Computed values

Task: estimate the r2SCAN+rVV10 result for an isolated W adatom on Al(111) whose top layer contains In at a fraction of 1/4 (remark: this method missed its lab check on metal adatoms; functionals disagree on its spin; the added element's arrangement is assumed; one such structure, met by chance).
Answer: adsorption energy from the free atom, once it has entered or rearranged the surface -7.619 eV

Task: estimate the r2SCAN+rVV10 result for an isolated Ta adatom on Au(111) under 3% biaxial tensile strain (remark: this method missed its lab check on metal adatoms; a lower site may have been missed; probably depends on the cell's size; one such structure, met by chance).
Answer: adsorption energy from the free atom, once it has entered or rearranged the surface -6.859 eV

Q: What does DFT (PBEsol) give for a single Zr adatom at an A step (with a square microfacet) of Pt(111) (remark: the same calculation in r2SCAN+rVV10 missed its lab check on metal adatoms; one such structure, met by chance)?
A: The adsorption energy from the free atom, once it has entered or rearranged the surface is -10.086 eV.

Task: estimate the r2SCAN+rVV10 result for a single Nb adatom on bare GaN(10-10) (remark: this method missed its lab check on metal adatoms; one such structure, met by chance).
Answer: adsorption energy from the free atom, once it has entered or rearranged the surface -6.096 eV